{"formula": "the reaction SiF3CH3* → SiF2CH3* + F* on Si/Ti-terminated Ti5Si3(0001)", "xc": "rev-vdW-DF2", "remark": "the program warned about an electronic state", "Si-F distance in the transition state (breaking bond) [Å]": 2.14, "magnitude of the transition state's imaginary frequency (rigid slab) [cm-1]": 95, "net Bader charge on the adsorbate in the transition state [e]": -1.23, "zero-point correction to the forward barrier [eV]": -0.01}